DFT results

Compound  Case  Method  Remark  Result
bare Ru(0001)  reaction Ru(EtCp)2 → C14H17Ru* + H* (by C-H scission; Ru(EtCp)2 = bis(ethylcyclopentadienyl)ruthenium) at a full inhibitor layer of 1,3-dimethylimidazol-2-ylidene (bound by IMe → C5H7N2* + ½ H2; 3.8 per nm²), 1.57 nm² cell  rev-vdW-DF2//r²SCAN+rVV10  not checked against measurements  reaction energy from the separated reactants to the adsorbed products 2.16 eV
surface step MoH* + H* → Mo* + H$_2$* on the Mo(111) surface  -  r²SCAN+rVV10//rev-vdW-DF2  this method puts whole depositions too far uphill  reaction energy at infinite separation of the adsorbed species 1.13 eV
a-SiO$_2$ slab with 4.1 surface OH per nm²  reaction [C4H10O2Si]H* + HfCp(NMe2)3 → [C4H10O2Si]Hf(C5H5)(NMe2)2* + HNMe2 (HfCp(NMe2)3 = (cyclopentadienyl)tris(dimethylamido)hafnium) at a full inhibitor layer of butyltrihydroxysilane (bound by Si(nBu)(OH)3 + H* → SiC4H11O2* + H2O; 2.8 per nm²), 1.45 nm² cell  r²SCAN+rVV10  not checked against measurements; one patch of a glass that a learned potential made; the slab has a lower form  reaction energy from the separated reactants to the adsorbed products -1.76 eV; overall energy change of reaction from isolated reactants to isolated products -1.16 eV